Calculated properties

With DFT (r2SCAN), we obtain for Ta4W5 in C2/m an average distance from the Ta site to its 8 nearest neighbors of 2.813 Å.
With DFT (r2SCAN), we obtain for monoclinic ordered Ta₀.₂Nb₀.₈ in C2/m an average distance from the Ta site to its 8 nearest neighbors of 2.866 Å.